Chlorine at an interstitial site (Cl_i) in zinc-blende SiC (lowest-energy structure on the migration pathway) was studied in r²SCAN (remark: a rival form or path lies close; not checked against measurements), where its minimum eigenvalue of the elastic dipole tensor P(q = +1), electron chemical potential at the VBM (positive for a defect that expands the host) equals 10.1 eV, its median eigenvalue of Pij for q = +1 and EF = Ev (positive = lattice expansion) equals 14.0 eV and its most positive principal value of the elastic dipole tensor for charge state +1, Fermi level pinned at the VBM (positive for an expansive defect) equals 52.1 eV.